Simulation summary

| Formula | Case | Functional | Remark | Result |
|---|---|---|---|---|
| slab of Si(110) whose top-layer atoms are each capped with one H | etch step (*Si)(*SiH)SiF2 + HF(g) → (*Si)SiF3 + *SiH2 (HF breaking the Si-Si chain bond; once the site has reacted with 1 HF), 1.25 nm² supercell | transition-state theory on HSE06-D3(BJ)//r²SCAN+rVV10 with a ωB97M-V cluster correction | r2SCAN+rVV10 missed its lab check on barriers | log10 of the reaction rate per free site in s⁻¹ from the gas phase at 1 Torr and 25 °C -17.0; log10 of the reaction rate per free site in s⁻¹ from the gas phase at 1 Torr and 250 °C -8.6; log10 of the reaction rate per free site in s⁻¹ from the gas phase at 1 Torr and 600 °C -4.1; log10 of the elementary-step rate constant in s⁻¹ from the adsorbed state at T = 25 °C -11.5; log10 of the elementary-step rate constant in s⁻¹ from the adsorbed state at T = 250 °C -1.7 |
| SiO2(101) surface (α-cristobalite) bearing 4.9 OH/nm² as single silanols | reaction O-GaMe2* + H2O → O-GaMe(OH)* + CH4 (co-reactant's ligand exchange; following O-H* + GaMe3 → O-GaMe2* + CH4; the grafted Ga is bonded to one O and one OH of the surface), surface cell area 1.63 nm² | transition-state theory on ωB97M-V//r²SCAN+rVV10 | r2SCAN+rVV10 missed its lab check on barriers | log10 of the reaction rate per free site in s⁻¹ from the gas at 1 Torr and 100 °C -5.9; log10 of the reaction rate per free site in s⁻¹ from the gas at 1 Torr and 200 °C -4.4; log10 of the reaction rate per free site in s⁻¹ from the gas at 1 Torr and 300 °C -3.4; log10 of the reaction rate per free site in s⁻¹ from the gas at 1 Torr and 400 °C -2.7; log10 k_ads→TS (k in s⁻¹) at 100 °C -5.9; log10 k_ads→TS (k in s⁻¹) at 200 °C -2.2 |